[r2SCAN] CaCu3Zn2 (P6/mmm): Re(ε) at 633 nm = -15, ε″(633 nm) = 6.2
[r2SCAN] Sc5Ni4Pt (P4/mmm): Bader partial charge averaged over Sc sites = 1.52 e, Bader partial charge averaged over Ni sites = -1.48 e, Bader partial charge averaged over Pt sites = -1.71 e
[r2SCAN] GaCr₂C (P6₃/mmc, no. 194): lightness (L*) = 77, CIELAB a* = -5, CIELAB b* (+ yellow, − blue) = 8, chroma (C*_ab) = 9
[HSE06] Na₂Te₄O₉ (P-1, no. 2): calculated bandgap energy = 4.25 eV